DFT-LDA run on (010)-oriented In2Au2Sn surface (P21/m, No. 11), 4.7 Å thick film finished: electron work function = 4.42 eV